W$_2$RuIr intermetallic (I4/mmm, #139) / GGA-PBEsol / elastic Debye temperature 409.4 K